Simulation summary

Task: estimate the r2SCAN with hybrid band edges result for amorphous Be2P2O7 on 4H-SiC (remark: a learned potential made the glass).
Answer: VBO (barrier for holes from the semiconductor into the insulator) 2.836 eV

Q: What does r2SCAN+rVV10 with HSE06 band edges give for RbTbSe2(10-14) [R-3m] with a Zn3Mo2O9(001) [P21/m] overlayer (remark: 4f levels left out)?
A: The valence-band offset (film minus the substrate) is -2.40 eV and the conduction-band offset (film minus the substrate) is -0.54 eV.

Task: estimate the r2SCAN+rVV10 result for HfO2(210) [Pca21] grown on WC(11-20) [P-6m2] (remark: this method missed its lab check).
Answer: out-of-plane static permittivity of the film's bulk crystal 19.4 and bulk ε∞,zz of the film material (z along the film normal) 4.71

Task: estimate the r2SCAN+rVV10 result for Bi(01-12) [R-3m] grown on Ag2F(10-10) [P-3m1].
Answer: work of separation W_sep 0.91 J/m², shortest distance across the interface 2.71 Å and contact potential difference -0.98 eV

Task: estimate the r2SCAN+rVV10 with HSE06 band edges result for C2/c BiO2(100) on I-42d CuBSe2(101).
Answer: valence-band offset (film minus the substrate) -1.01 eV and conduction-band offset (film minus the substrate) -1.04 eV

Task: estimate the r2SCAN result for Zr2Cu on diamond(001).
Answer: energy per unit interface area 2.63 J/m²

Task: estimate the r2SCAN+rVV10 result for AlAs(111)A [F-43m] with a CdS(111)B [F-43m] overlayer, lattice match 3 (remark: not checked against measurements).
Answer: valence-band offset (film minus the substrate) -0.68 eV and conduction-band offset (film minus the substrate) -0.84 eV

Q: What does r2SCAN give for WC on 4H-SiC(0001)?
A: The energy per unit interface area is 3.01 J/m².